Calculated properties

crystal  functional  remark  dTS(Si-C), breaking bond [Å]  magnitude of the imaginary vibrational wavenumber at the saddle point, slab kept rigid [cm^-1]  transition-state net Bader charge of the adsorbate [e]  zero-point energy contribution to the forward activation barrier [eV]
the reaction Si(CH3)2(OC(CH3)(CHC(CH3)(O)))* → Si(CH3)(OC(CH3)(CHC(CH3)(O)))* + CH3* on Ir(111)  rev-vdW-DF2  -  2.05  102  0.31  -0.04
reaction [CH3][N]1[Si]2[N]([CH3])[C]12[CH3]* → cyclo[C(CH3)N(CH3)SiN(CH3)]* on Ru(10-11)  rev-vdW-DF2  the barrier may be far too high, as the path may not begin at the reactant's lowest pose; further bonds break past the saddle  2.52  142  0.11  -0.03